Simulation summary

According to N12, BaHBrCl (space group Pm) has a relative permittivity ε$_{r}$ (electronic contribution, averaged over directions) of 3.080 and a polarization-averaged long-wavelength refractive index of 1.755.